{"formula": "In2AgMnTe4", "sg": "I-42m", "case": "-3% biaxial strain in the (001) plane", "xc": "DFT-PBEsol", "net magnetic moment μ [Bohr magnetons per atom]": 0.52}
{"formula": "Co2Ir3Mo", "sg": "P-6m2", "xc": "DFT-PBEsol", "net magnetic moment μ [Bohr magnetons per atom]": 0.59}
{"formula": "AlCoPt", "sg": "C2/m", "xc": "TM", "net magnetic moment μ [Bohr magnetons per atom]": 0.37}
{"formula": "Sr2Mn4PbSi3", "sg": "Amm2", "xc": "BEEF-vdW", "net magnetic moment μ [Bohr magnetons per atom]": 0.78}
{"formula": "NbTi3O8", "sg": "Cmmm", "xc": "DFT-r2SCAN", "net magnetic moment μ [Bohr magnetons per atom]": 0.08}
{"formula": "NiCs2Cl5", "sg": "P4/mmm", "xc": "DFT-PBEsol", "net magnetic moment μ [Bohr magnetons per atom]": 0.00}
{"formula": "NiCo2Fe", "sg": "I-4m2", "case": "+1.6% biaxial strain in the (001) plane", "xc": "DFT (LDA)", "net magnetic moment μ [Bohr magnetons per atom]": 1.53}
{"formula": "Mg2GdAg", "sg": "I4/mmm", "case": "at 4.5 GPa", "xc": "PBEsol+U", "net magnetic moment μ [Bohr magnetons per atom]": 0.00}
{"formula": "Mg3Au4Mn", "sg": "I4/mmm", "case": "+0.75% biaxial strain in the (001) plane", "xc": "DFT-PBEsol", "net magnetic moment μ [Bohr magnetons per atom]": 0.50}
{"formula": "Ta2TiScO8", "sg": "P2", "xc": "DFT-r2SCAN", "net magnetic moment μ [Bohr magnetons per atom]": 0.08}
{"formula": "IrCo3", "sg": "P3m1", "xc": "DFT-r2SCAN", "net magnetic moment μ [Bohr magnetons per atom]": 1.50}
{"formula": "Ir2USi2", "sg": "I4/mmm", "xc": "DFT-HSE06", "net magnetic moment μ [Bohr magnetons per atom]": 0.00}
{"formula": "AlPdGd", "sg": "Pnma", "xc": "DFT-r2SCAN", "net magnetic moment μ [Bohr magnetons per atom]": 2.44}
{"formula": "Ni8Pt3Fe", "sg": "P2/m", "case": "-3% biaxial strain in the (100) plane", "xc": "DFT-PBEsol", "net magnetic moment μ [Bohr magnetons per atom]": 0.72}
{"formula": "Mn3Se4", "sg": "Fd-3m", "xc": "optB86b-vdW", "remark": "not the ground state; doubtful: the result may owe much to the strain of another method's geometry", "net magnetic moment μ [Bohr magnetons per atom]": 1.85}
{"formula": "MnCdS2", "sg": "Cm", "case": "+1% biaxial strain in the (100) plane, other dimensions held", "xc": "DFT (LDA)", "net magnetic moment μ [Bohr magnetons per atom]": 0.00}
{"formula": "NpP", "sg": "Pm-3m", "xc": "PBEsol+SOC", "net magnetic moment μ [Bohr magnetons per atom]": 1.69}
{"formula": "InCoRh2", "sg": "I4/mmm", "xc": "AM05", "net magnetic moment μ [Bohr magnetons per atom]": 0.65}
{"formula": "YbMnSb2", "sg": "P4/nmm", "case": "spins up-up-down-down", "xc": "DFT-PBEsol", "remark": "4f moments left out", "net magnetic moment μ [Bohr magnetons per atom]": 0.00}
{"formula": "AgCo8Nb3", "sg": "P3m1", "case": "at 12 GPa", "xc": "DFT-r2SCAN", "net magnetic moment μ [Bohr magnetons per atom]": 0.73}
{"formula": "Fe6GeO8", "sg": "Fm-3m", "case": "at 6 GPa", "xc": "DFT-PBEsol", "net magnetic moment μ [Bohr magnetons per atom]": 0.80}
{"formula": "Ti2TaV3C4", "sg": "P-3m1", "case": "at 8 GPa", "xc": "DFT-r2SCAN", "net magnetic moment μ [Bohr magnetons per atom]": 0.23}
{"formula": "Pd5FeSb", "sg": "P4/mmm", "xc": "DFT-r2SCAN", "net magnetic moment μ [Bohr magnetons per atom]": 0.00}
{"formula": "MnInBa2O5", "sg": "Ima2", "xc": "PBE+U", "net magnetic moment μ [Bohr magnetons per atom]": 0.45}